Task: estimate the DFT (PBEsol) result for RbCo2P2 [I4/mmm, No. 139].
Answer: lowest zone-center optical phonon frequency (negative if imaginary) 87.61 1/cm

Q: What does DFT (PBEsol) give for La6LuScO2 [Fm-3m, No. 225] (+1% (001) biaxial strain)?
A: The lowest zone-center optical phonon frequency (negative if imaginary) is 48.27 1/cm.